First-principles data

Q: What does DFT (r2SCAN) give for ZnPd3La2 (space group Fmmm)?
A: The plasma frequency is 3.53 eV, the rms Fermi velocity is 3.96 ×10⁵ m/s, the resistivity times mean free path is 17.0 ×10⁻¹⁶ Ω m², the lowest plasma frequency is 3.00 eV, the highest plasma frequency is 3.89 eV and the resistivity times mean free path along best axis is 13.5 ×10⁻¹⁶ Ω m².

Task: estimate the DFT (r2SCAN) result for Au6Y2Ca (space group P6/mmm).
Answer: plasma frequency 4.84 eV, rms Fermi velocity 6.11 ×10⁵ m/s, resistivity times mean free path 13.8 ×10⁻¹⁶ Ω m², lowest plasma frequency 3.70 eV, highest plasma frequency 5.31 eV and resistivity times mean free path along best axis 11.8 ×10⁻¹⁶ Ω m²

Task: estimate the DFT (r2SCAN) result for IrMnTi2 (space group P4/mmm).
Answer: plasma frequency 2.68 eV, rms Fermi velocity 4.94 ×10⁵ m/s, resistivity times mean free path 37.9 ×10⁻¹⁶ Ω m², lowest plasma frequency 2.47 eV, highest plasma frequency 2.78 eV and resistivity times mean free path along best axis 36.1 ×10⁻¹⁶ Ω m²

Q: What does DFT (r2SCAN) give for PtLaSr2Ba (space group P4/mmm)?
A: The plasma frequency is 2.27 eV, the rms Fermi velocity is 3.41 ×10⁵ m/s, the resistivity times mean free path is 34.3 ×10⁻¹⁶ Ω m², the lowest plasma frequency is 2.15 eV, the highest plasma frequency is 2.48 eV and the resistivity times mean free path along best axis is 27.0 ×10⁻¹⁶ Ω m².

Task: estimate the DFT (r2SCAN) result for AlAuLa (space group Pnma).
Answer: plasma frequency 3.04 eV, rms Fermi velocity 3.15 ×10⁵ m/s, resistivity times mean free path 18.6 ×10⁻¹⁶ Ω m², lowest plasma frequency 2.81 eV, highest plasma frequency 3.22 eV and resistivity times mean free path along best axis 17.2 ×10⁻¹⁶ Ω m²

Q: What does DFT (r2SCAN) give for SnCrAuSe3 (space group Cmcm)?
A: The plasma frequency is 1.38 eV, the rms Fermi velocity is 2.71 ×10⁵ m/s, the resistivity times mean free path is 76.9 ×10⁻¹⁶ Ω m², the lowest plasma frequency is 0.87 eV, the highest plasma frequency is 2.00 eV and the resistivity times mean free path along best axis is 41.7 ×10⁻¹⁶ Ω m².

Task: estimate the DFT (r2SCAN) result for PdGaSn3 (space group C2/m).
Answer: plasma frequency 4.45 eV, rms Fermi velocity 7.16 ×10⁵ m/s, resistivity times mean free path 19.1 ×10⁻¹⁶ Ω m², lowest plasma frequency 3.60 eV, highest plasma frequency 5.34 eV and resistivity times mean free path along best axis 14.2 ×10⁻¹⁶ Ω m²

Task: estimate the DFT (r2SCAN) result for NiAs (space group P-6m2).
Answer: plasma frequency 5.35 eV, rms Fermi velocity 5.29 ×10⁵ m/s, resistivity times mean free path 9.77 ×10⁻¹⁶ Ω m², lowest plasma frequency 5.14 eV, highest plasma frequency 5.46 eV and resistivity times mean free path along best axis 9.62 ×10⁻¹⁶ Ω m²

Q: What does DFT (r2SCAN) give for IrRuBaP2 (space group I-4m2)?
A: The plasma frequency is 3.48 eV, the rms Fermi velocity is 5.30 ×10⁵ m/s, the resistivity times mean free path is 23.1 ×10⁻¹⁶ Ω m², the lowest plasma frequency is 2.10 eV, the highest plasma frequency is 3.99 eV and the resistivity times mean free path along best axis is 17.7 ×10⁻¹⁶ Ω m².

Q: What does DFT (r2SCAN) give for Sc6P2S3 (space group C2/m)?
A: The plasma frequency is 3.10 eV, the rms Fermi velocity is 3.94 ×10⁵ m/s, the resistivity times mean free path is 21.2 ×10⁻¹⁶ Ω m², the lowest plasma frequency is 2.80 eV, the highest plasma frequency is 3.37 eV and the resistivity times mean free path along best axis is 18.1 ×10⁻¹⁶ Ω m².

Task: estimate the DFT (r2SCAN) result for GaCuPt (space group P3m1).
Answer: plasma frequency 7.13 eV, rms Fermi velocity 10.3 ×10⁵ m/s, resistivity times mean free path 10.2 ×10⁻¹⁶ Ω m², lowest plasma frequency 5.23 eV, highest plasma frequency 7.91 eV and resistivity times mean free path along best axis 8.36 ×10⁻¹⁶ Ω m²

Task: estimate the DFT (r2SCAN) result for Y2Sc3 (space group I4/mmm).
Answer: plasma frequency 2.02 eV, rms Fermi velocity 2.30 ×10⁵ m/s, resistivity times mean free path 32.8 ×10⁻¹⁶ Ω m², lowest plasma frequency 1.47 eV, highest plasma frequency 2.25 eV and resistivity times mean free path along best axis 26.9 ×10⁻¹⁶ Ω m²

Task: estimate the DFT (r2SCAN) result for Al3Mo2V2 (space group R-3m).
Answer: plasma frequency 3.26 eV, rms Fermi velocity 2.55 ×10⁵ m/s, resistivity times mean free path 13.5 ×10⁻¹⁶ Ω m², lowest plasma frequency 2.65 eV, highest plasma frequency 3.53 eV and resistivity times mean free path along best axis 11.3 ×10⁻¹⁶ Ω m²

Q: What does r2SCAN+rVV10 give for Sn3SrSb4 (space group Pnma)?
A: The plasma frequency is 0.50 eV, the rms Fermi velocity is 3.54 ×10⁵ m/s, the resistivity times mean free path is 765 ×10⁻¹⁶ Ω m², the lowest plasma frequency is 0.34 eV, the highest plasma frequency is 0.58 eV and the resistivity times mean free path along best axis is 579 ×10⁻¹⁶ Ω m².

Q: What does DFT (r2SCAN) give for Mo2P3 (space group C2/m)?
A: The plasma frequency is 2.76 eV, the rms Fermi velocity is 3.92 ×10⁵ m/s, the resistivity times mean free path is 28.1 ×10⁻¹⁶ Ω m², the lowest plasma frequency is 1.71 eV, the highest plasma frequency is 3.94 eV and the resistivity times mean free path along best axis is 16.5 ×10⁻¹⁶ Ω m².

Task: estimate the DFT (r2SCAN) result for CaPd4Si3 (space group P4/mmm).
Answer: plasma frequency 4.94 eV, rms Fermi velocity 5.52 ×10⁵ m/s, resistivity times mean free path 11.7 ×10⁻¹⁶ Ω m², lowest plasma frequency 3.79 eV, highest plasma frequency 5.42 eV and resistivity times mean free path along best axis 9.63 ×10⁻¹⁶ Ω m²

Q: What does DFT (r2SCAN) give for Mg5Y (space group P6/mmm)?
A: The plasma frequency is 4.48 eV, the rms Fermi velocity is 6.20 ×10⁵ m/s, the resistivity times mean free path is 16.0 ×10⁻¹⁶ Ω m², the lowest plasma frequency is 4.13 eV, the highest plasma frequency is 5.10 eV and the resistivity times mean free path along best axis is 12.6 ×10⁻¹⁶ Ω m².

Task: estimate the DFT (r2SCAN) result for NbScC2 (space group P63/mmc).
Answer: plasma frequency 3.45 eV, rms Fermi velocity 5.79 ×10⁵ m/s, resistivity times mean free path 24.5 ×10⁻¹⁶ Ω m², lowest plasma frequency 3.10 eV, highest plasma frequency 4.05 eV and resistivity times mean free path along best axis 18.9 ×10⁻¹⁶ Ω m²

Task: estimate the r2SCAN+rVV10 result for La4SiBi2 (space group I-42d).
Answer: plasma frequency 1.38 eV, rms Fermi velocity 1.88 ×10⁵ m/s, resistivity times mean free path 53.9 ×10⁻¹⁶ Ω m², lowest plasma frequency 1.35 eV, highest plasma frequency 1.40 eV and resistivity times mean free path along best axis 50.8 ×10⁻¹⁶ Ω m²

Task: estimate the DFT (r2SCAN) result for Cd8Pt4Ca3 (space group Fm-3m).
Answer: plasma frequency 3.20 eV, rms Fermi velocity 4.12 ×10⁵ m/s and resistivity times mean free path 22.1 ×10⁻¹⁶ Ω m²

Q: What does DFT (r2SCAN) give for Au2PdY (space group Fmmm)?
A: The plasma frequency is 5.27 eV, the rms Fermi velocity is 7.93 ×10⁵ m/s, the resistivity times mean free path is 14.6 ×10⁻¹⁶ Ω m², the lowest plasma frequency is 4.77 eV, the highest plasma frequency is 6.08 eV and the resistivity times mean free path along best axis is 11.1 ×10⁻¹⁶ Ω m².

Task: estimate the DFT (r2SCAN) result for Cu5S4 (space group I-42m).
Answer: plasma frequency 3.95 eV, rms Fermi velocity 3.90 ×10⁵ m/s, resistivity times mean free path 13.8 ×10⁻¹⁶ Ω m², lowest plasma frequency 3.79 eV, highest plasma frequency 4.03 eV and resistivity times mean free path along best axis 13.2 ×10⁻¹⁶ Ω m²

Q: What does DFT (r2SCAN) give for BiAlOsO6 (space group P312)?
A: The plasma frequency is 1.18 eV, the rms Fermi velocity is 1.83 ×10⁵ m/s, the resistivity times mean free path is 68.3 ×10⁻¹⁶ Ω m², the lowest plasma frequency is 0.99 eV, the highest plasma frequency is 1.48 eV and the resistivity times mean free path along best axis is 46.5 ×10⁻¹⁶ Ω m².

Task: estimate the DFT (r2SCAN) result for EuMo6S8 (space group P-1).
Answer: plasma frequency 1.24 eV, rms Fermi velocity 1.18 ×10⁵ m/s, resistivity times mean free path 43.6 ×10⁻¹⁶ Ω m², lowest plasma frequency 1.08 eV, highest plasma frequency 1.46 eV and resistivity times mean free path along best axis 31.6 ×10⁻¹⁶ Ω m²